formula & space group & method & remark & result \\
\hline
Ti2V & P-3m1 & PBEsol+DMFT at 600 K with a fixed double counting & - & proportion of states on the magnetic ions at the poorer edge of the DMFT band gap, defined as 0 if the gap is absent or set by a broad band 0.00 % \\
ordered Ba$_{0.5}$Ca$_{0.5}$TcO$_3$ & R3 & r²SCAN & - & heat of formation -2.4 eV/atom \\
GdCu$_3$O$_3$ & Im$\bar{3}$ & r²SCAN & the magnetic order is undecided & total magnetic moment per atom 0.5 μB per atom \\
RbN & P4/nmm & r²SCAN & the magnetic order is undecided & total magnetic moment per atom 0.0 μB per atom \\